Crystal & Space group & Theory & Near-Fermi-level density of states (DOS, window half-width ≈ 0.4 eV) [states/eV per atom] & DOS spin polarization near EF [%] & Largest local spin magnetic moment μ_spin [μB] \\
\hline
FeAg3C6N6 & P-31m & optB88-vdW & 0.391 & -52.47 & 0.747 \\